DFT results

compound & space group & functional & remark & mixing energy relative to Sr4SbBr5 and Ba4SbBr5 in the C2/m structure [meV atom⁻¹] \\
\hline
BaSr3SbBr5 & Imm2, #44 & r²SCAN & doubtful: the cell and its end members may not have kept one structure & -9.959 \\